First-principles data

At the r2SCAN+U level, NiV2O6 (P21/c) shows a magnetic moment per atom of 0.0 Bohr magnetons per atom.
At the Meep, on r2SCAN with the gap of HSE06 level, orthorhombic PbAl2S4 (No. 66) shows an efficiency of one zone of a flat lens at a wavelength of 532 nm of 66 %.
At the r²SCAN level, cubic Fe8Co7Pd (No. 221) shows a cell volume per atom of 12 Å³/atom.
At the r²SCAN level, the (100) surface of KFeS2 (C2/c) shows a γ_surf of 0.5 J/m2.
According to PBEsol, Cs2BiVO6 (Pnma) (temperature: 300) has a largest principal value of the PBEsol BTE lattice thermal conductivity tensor at room temperature of 1.07 W m-1 K-1, an average lattice thermal conductivity of the isotopically pure crystal at room temperature (BTE, PBEsol) of 0.65 W m-1 K-1, a 4ph share of the total scattering rate of heat-carrying phonons in a PBEsol phonon BTE calculation at room temperature of 20.4 %, a mean free path at which the normalised cumulative κ_ph reaches 0.5 at room temperature in PBEsol BTE calculations of 2.3 nm, a κ_lat (a axis, 300 K, PBEsol BTE) of 0.54 W m-1 K-1 and a BTE-calculated LTC parallel to the b axis at room temperature using the PBEsol functional of 1.07 W m-1 K-1.
According to r2SCAN+rVV10, a (112)-oriented tetragonal BaZnSbP surface (No. 129) has a γ_surf of 0.7 J/m2.
At the Boltzmann equation in PET-MAD, on a structure that the potential relaxed and DFT didn't level, trigonal KCuHgSiTe4 (No. 144) (temperature: 300) shows a Tr(κ_L)/3 at room temperature (BTE, ML interatomic potential) of 0.31 W m-1 K-1, a largest eigenvalue of the κ_l tensor at room temperature (MLIP + BTE) of 0.31 W m-1 K-1, a lowest principal lattice thermal conductivity (LTC) at room temperature from a phonon BTE calculation with a machine learning potential (MLP) of 0.30 W m-1 K-1, a lattice thermal conductivity anisotropy ratio κ_max/κ_min at room temperature (BTE, machine-learned potential) of 1.01, a MLIP-BTE average κ_lat at room temperature with no isotope scattering of 0.31 W m-1 K-1 and a mean ratio of phonon linewidth to phonon frequency at room temperature from the Boltzmann equation with MLIP force constants of 7.33 %.
According to r2SCAN, static, by perturbation theory, orthorhombic BONH2 (No. 19) has a static powder d_eff of 1.08 pm/V and a largest zero-frequency second-harmonic coefficient d for co-polarized fields of 1.48 pm/V.
According to r2SCAN+rVV10, OsInGa2 (P-421m) has a cell volume per atom of 19 Å³/atom.
At the r2SCAN+rVV10 level, TlCu3In6GeTeSe12 (R3) shows a ΔE_f of -0.5 eV/atom.
According to r2SCAN+rVV10, SmCuAsO (P4/nmm) has a plasma energy (minimum over polarisation directions) of 1.10 eV, a ratio of the second-largest to the largest principal plasma energy of 1, a fraction of incident solar radiation absorbed by a flat surface of 59 %, a T_vis (daylight, 10 nm thick film) of 62 %, a −ε_1/ε_2 at 1064 nm of 3.22 and a reflectivity at 1064 nm of 69 %.
At the r²SCAN level, tetragonal Pb3Th5O4 (No. 123) shows a calculated energy band gap of 0.0 eV.